Simulation summary

We ran HSE06 on r2SCAN geometries on a Zn atom (neighbours O at 1.90, 1.97 and 2.10 Å; H at 1.62 Å; nearest metal Zn at 2.83 Å; 1.62 Å from the defect) at an O vacancy holding two H (charge 0; as two H on metals; the missing O was bonded to 3 Zn; nearest metals Zn at 1.6 Å, Zn at 2.1 Å, Zn at 2.3 Å, Zn at 3.1 Å and In at 3.7 Å) in amorphous InGaZnO4 quenched at 270 K/ps (remark: such values missed their lab check; a learned potential made the glass) and found that its ⁶⁷Zn C_Q is 20.5 MHz and its EFG tensor asymmetry is 0.26.